DFT results

| Formula | System | Functional | Remark | Result |
|---|---|---|---|---|
| α-cristobalite SiO2(101) with a surface NH2 density of 4.9 nm⁻² | band of the twist of NH2 bonded to Hf and Si (mixed with the wag of NH2 bonded to Hf and Si; the lower in wavenumber of 2 such; one mode per cell) at the reacting site after the step N-H* + HfCl4 → N-HfCl3* + HCl, 1.6 nm² cell | DFT-PBEsol | not checked against measurements; one of several forms of this termination; the product may have lower forms; rough, from few k-points | sum of the two in-plane components of the infrared intensity per cell 110 km/mol |
| otherwise H-covered Si(110) | band of the bend of GeH bonded to Ge and two Si (2 modes per cell) at the reacting site after the step SiH4(g) → SiH3* + H* (at two bonded surface atoms (bare Ge and bare Ge)), 1.3 nm² cell | r²SCAN+rVV10 | not checked against measurements; this method's intensities are noisy on Si and Ge, and weak ones by twofold or more; the product may have lower forms | IR intensity per cell with the field normal to the surface 1.0 km/mol |
| H-passivated Ge(110) surface with one H bonded to each top-layer Ge | band of the bend of GeH bonded to three Ge (24 modes per cell), 1.4 nm² cell | r²SCAN+rVV10 | not checked against measurements; this method's intensities are noisy on Si and Ge, and weak ones by twofold or more | IR intensity per cell with the field normal to the surface 4.4 km/mol |
| hydroxylated monoclinic ZrO2(-111), with 4.5 bridging OH per nm² | band of the skeletal bend at Zr bonded to Cl and six O (mixed with the Hf-O stretch of O bonded to Hf and two Zr; bend of OH bonded to Hf and Zr; one mode per cell) at the reacting site after the step O-H* + HfCl4 → O-HfCl3* + HCl, 1.3 nm² cell | DFT-PBEsol | not checked against measurements; the product may have lower forms | IR intensity per cell with the field normal to the surface 100 km/mol |
| NH2/NH-terminated amorphous Si3N4 (4.3 NH2/nm², 4.3 NH/nm²) | band of the antisymmetric N-H stretch of NH2 bonded to Si (the higher in wavenumber of 2 such; one mode per cell), 1.2 nm² cell | DFT-PBEsol | not checked against measurements; one small patch, and a learned potential made the glass | IR intensity per cell with the field normal to the surface 4.0 km/mol |
| hydroxylated (-111) surface of monoclinic HfO2 with 2.3 terminal OH/nm² and 2.3 bridging OH/nm² | band of the Mo-Cl stretch of Cl bonded to Mo (mixed with the skeletal bend at Hf bonded to seven O; 2 modes per cell) at the reacting site after the step O-H* + MoO2Cl2 → O-MoO2Cl* + HCl, 1.3 nm² cell | r²SCAN+rVV10 | not checked against measurements; the product may have lower forms; less sure, as it couples to atoms that were held | IR intensity per cell with the field normal to the surface 110 km/mol |
| bare Ru(0001) | band of the antisymmetric deformation of CH3 bonded to O (2 modes per cell) at the reacting site before the step OMe* + H* → MeOH (earlier: MeOH dissociates at a bond to H), 1.0 nm² cell | DFT-PBEsol | not checked against measurements | IR intensity per cell with the field normal to the surface 0.2 km/mol |
| hydroxylated α-Al2O3(0001), with 15.3 bridging OH per nm² | band of the bend of CH bonded to two C (the 6th highest in wavenumber of 7 such; one mode per cell) at the reacting site after the step O-H* + Hf(MeCp)2Me(OMe) → O-Hf(MeCp)2(OMe)* + CH4, 1.4 nm² cell | DFT-PBEsol | not checked against measurements; the product may have lower forms | IR intensity per cell with the field normal to the surface 1.2 km/mol |